First-principles data

- Ge in place of one Mo atom 5.0 Å below the Si-terminated tetragonal MoSi2(112) surface: BEEF-vdW on rescaled rev-vdW-DF2 geometries (remark: the same calculation in rev-vdW-DF2 missed its lab check on pure metals) substitutional formation energy E_form (Ge supplied by solid germanium, Mo removed to solid molybdenum) 4.60 eV